Compound & Space group & Case & Method & Remark & Result & measured \\
\hline
VTc & Pm-3m & (110) surface, 4.2 Å film & r²SCAN+SOC & - & D(E) averaged from about 0.2 eV below to about 0.2 eV above E$_F$ 1.001 states/eV per atom & - \\
wurtzite-derived MgGeN$_2$ & - & point defect Bi$_{Mg}$, 1 in every 8 substituted & r²SCAN & - & energy of substitution 6.4 eV & - \\
CuBaO$_2$ & P3$_1$21 & neutral point defect Vac$_{Ba}$, 36-atom cell, chemical potentials of the pure elements & r²SCAN+D3(BJ)-ATM & doubtful: it includes the strain energy of another functional's geometry & energy of formation 6.3 eV & - \\
SrSiS3 & Pm-3m & - & HSE & - & calculated band-gap energy 0.0 eV & - \\
CaRu4Sn6 & I-42m & Ga substituting for Sn (site 1 of 2), 1 in 18 & GGA-PBEsol & - & energy of substitution 0.6 eV & - \\
AgRuScY (110) surface & P4mm & d$_{slab}$ = 7.0 Å & GGA-PBEsol & - & D(E) averaged from about 0.2 eV below to about 0.2 eV above E$_F$ 0.735 states/eV per atom & - \\
GaInCu$_2$Se$_2$Te$_2$ (100) surface & C2 & d$_{slab}$ = 11.8 Å & HISS+SOC & - & calculated minimum direct band gap 1.974 eV & - \\
Ni$_4$Rh$_3$ & - & thin (001)-oriented layer, t$_{film}$ ≈ 12 Å, surface ∥ parent {100}_cubic, outermost Rh → Co & PBEsol+SOC & - & work function 4.7 eV & - \\
Zr3Ti3NiSb2 & P31m & neutral Ti vacancy, 27-atom cell & r²SCAN+rVV10 & - & D(E) averaged from about 0.4 eV below to about 0.4 eV above E$_F$ 0.885 states/eV per atom & - \\
Lu4Co2Sn5 & C2/m & - & DFT-LDA & - & calculated band-gap energy 0.0 eV & - \\
HgCd$_4$S$_2$Se$_3$ & Cm & - & M06-SX & - & calculated band-gap energy 1.4 eV & - \\
Sn$_6$CuAu$_5$ & P-31m & - & MACE-MPA-0 (machine-learned potential) & - & Hill-averaged shear modulus G$_H$ 16.31 GPa; VRH Young's modulus 45.55 GPa; C$_{11}$ 90.88 GPa; C$_{12}$ 70.48 GPa; C$_{13}$ 53.66 GPa; C$_{33}$ 126.1 GPa & - \\
TeSe2 & C2 & sheet, 1 layer & r²SCAN+D3(BJ) & - & reciprocal of the direction-averaged inverse hole effective mass 0.951 mₑ & - \\
Ni$_4$PdV & F-43m & point defect Au$_{Pd}$, 1 in every 4 substituted & DFT-LDA & doubtful: it includes the strain energy of another functional's geometry & energy of substitution 0.2 eV & - \\
AgPdCa$_4$ (110) surface & P4/mcc & d$_{slab}$ = 10.4 Å & r²SCAN & - & surface energy σ 0.6 J m⁻² & - \\
GaCuMn (10-10) surface & P-62m & d$_{slab}$ = 14.1 Å & GGA-PBEsol & - & surface energy σ 1.7 J m⁻² & - \\
Rb3Bi & - & (110) film, about 10 Å thick & DFT-LDA & - & D(E) averaged from about 0.2 eV below to about 0.2 eV above E$_F$ 0.761 states/eV per atom & - \\
Nb$_{10}$Ti & C2/m & - & MACE-MPA-0 (machine-learned potential) & - & volume per atom 18 Å³/atom & - \\
Ta$_2$Zn$_3$O$_8$ & C2/c & - & WC & doubtful: it includes the strain energy of another functional's geometry & ΔE$_f$ -2.4 eV atom⁻¹ & - \\
Os$_2$B$_3$ & P6$_3$/mmc & point defect Ag$_{Os}$, 1 in every 16 substituted & optB88-vdW & doubtful: it includes the strain energy of another functional's geometry & energy of substitution 3.7 eV & - \\
zinc-blende CdSe & F-43m & (110) surface, 6.5 Å film & PBE0@PBE & - & calculated band-gap energy 3.0 eV & bulk CdSe (sphalerite, F-43m): band gap 1.7 eV (300 K, direct) \\
TiSiC2 & R3m & - & GGA-PBEsol & - & ΔE$_f$ -0.1 eV atom⁻¹ & - \\
Ga$_2$Mg$_4$Sr (100) surface & Cmmm & d$_{slab}$ = 11.3 Å & r²SCAN & - & D(E) averaged from about 0.2 eV below to about 0.2 eV above E$_F$ 0.509 states/eV per atom & - \\
Al$_3$In$_3$P$_2$Sb$_4$ & P1 & neutral point defect P$_{Al}$ (site 1 of 3), 24-atom cell, chemical potentials of the pure elements & WC & doubtful: it includes the strain energy of another functional's geometry & energy of formation 1.9 eV & - \\